DFT results

Sc3Al3N2O6 in C2/m, neutral N vacancy, 28-atom cell, from the pure elements; MS0 (remark: doubtful: it includes the strain energy of another functional's geometry); energy of formation: 4.34 eV
Cd3HgSe4 in Pm, no. 6, neutral native cadmium interstitial, under -1.2% of biaxial strain in the (100) plane ({0001} on the underlying hexagonal axes), 32-atom cell; PBEsol (remark: doubtful: a label or description may not fit the structure that was computed); maximum change in position of a host atom: 2.716 Å
Rb3NbSeSTe2 in Cm, no. 8; PBEsol; K_0: 13 GPa
NaSr2O6I in Fm-3m, no. 225; HSE06; calculated band gap: 3.73 eV
Ni3Ag3Sn2 in R-3m, (11-20) surface, 6.5 Å film; r²SCAN; WF: 4.60 eV
Ti4MoWSe2Te10 in Cm, no. 8; optB88-vdW (remark: doubtful: it includes the strain energy of another functional's geometry); enthalpy of mixing ΔH_mix from the Cm end members Ti2MoSeTe5 and Ti2WSeTe5: -0.289 meV atom⁻¹
Ca3Ir2Ga in R-3c, no. 167, neutral native iridium interstitial, 24-atom cell; r²SCAN; maximum change in position of a host atom: 0.456 Å
SrZnBiH in P3m1, (11-20) surface, 6.7 Å film; r2SCAN+D4; electron affinity: 2.80 eV
Cs2PdSeTe in Cm, Bi substituting for Te, 1 in 7; vdW-DF2 (remark: doubtful: it includes the strain energy of another functional's geometry); substitutional energy: 1.46 eV
CaNiO3 in R-3c, Na substituting for Ca, 1 in 8; vdW-DF3-opt1; calculated electronic gap between occupied and empty levels: 0.000 eV
zinc telluride in P6422, no. 181, scandium incorporated on the zinc sublattice, 1 in 12; HSE06; calculated widest band gap in the vicinity of the Fermi level: 1.347 eV; calculated electronic gap between occupied and empty levels: 0.000 eV [observed: undoped ZnTe (sphalerite, F-43m): band gap = 2.25 eV (at Γ)]
Hf4ZrTiN6 in P-1, no. 2, chlorine incorporated on the nitrogen sublattice (next to 6 Hf), 1 in 12; GAM; N(E) within ~0.4 eV of E_F: 0.352 states/eV per atom